{"formula": "AgRu(11-20) surface", "sg": "R-3m, no. 166", "case": "5.4 Å film", "xc": "r2SCAN", "⟨dNN⟩ [angstrom]": 2.595, "height difference between the highest and lowest nuclei in the film [angstrom]": 4.352, "shortest interatomic distance [angstrom]": 2.474}